Calculated properties

At the PBEsol level, Sc4Ir7Co in C2/m shows a lattice constant a of 8.763 Å, a lattice constant b of 5.184 Å, a lattice constant c of 8.974 Å, a density of 13.76 g/cm³, a mean distance to the nearest neighbour of 2.656 Å and a β of the conventional cell of 110.3 °.
According to PBE, ordered PtSi0.25Ge0.75 in Pm has a lattice constant a of 5.538 Å, a lattice constant b of 3.775 Å, a lattice constant c of 7.118 Å, a density of 11.60 g/cm³, a mean distance to the nearest neighbour of 2.449 Å and a β of the conventional cell of 99.08 °.